DFT results

* the reaction CNH* → NH* + C* on Al-terminated Al3Ti(110): harmonic transition-state theory on RPBE//rev-vdW-DF2 log10 kf(200 °C) in s⁻¹ 6.4, log10 kf(300 °C) in s⁻¹ 7.6, log10 kf(400 °C) in s⁻¹ 8.4, log10(k_rev/s⁻¹) at 300 °C, per site at unit coverages 1.4
* HCO* dissociation to CH* + O* at the (211) surface of iridium: harmonic transition-state theory on rev-vdW-DF2 (remark: this method missed its lab check on barriers) log10 kf(200 °C) in s⁻¹ 1.8, log10 kf(300 °C) in s⁻¹ 3.6, log10 kf(400 °C) in s⁻¹ 4.9, log10(k_rev/s⁻¹) at 300 °C, per site at unit coverages 0.2
* CH3N(C)CH2CH2NCH* fragmentation step giving CH3N(C)CH2CH2N* + CH* on a NiAl(110) slab with an Al/Ni mixed termination: harmonic transition-state theory on r2SCAN+rVV10//rev-vdW-DF2 (remark: the same calculation in rev-vdW-DF2 missed its lab check on barriers) log10 kf(200 °C) in s⁻¹ 2.9, log10 kf(300 °C) in s⁻¹ 4.7, log10 kf(400 °C) in s⁻¹ 6.0, log10(k_rev/s⁻¹) at 300 °C, per site at unit coverages 1.8
* the reaction (CH3)3CNH2* → (CH3)3CNH* + H* on N-terminated ε-TaN(10-11): harmonic transition-state theory on rev-vdW-DF2 (remark: this method missed its lab check on barriers) log10 kf(200 °C) in s⁻¹ 6.1, log10 kf(300 °C) in s⁻¹ 7.3, log10 kf(400 °C) in s⁻¹ 8.2, log10(k_rev/s⁻¹) at 300 °C, per site at unit coverages -3.1, log10 of the reactive uptake coefficient per gas-surface collision at T = 300 °C 0.0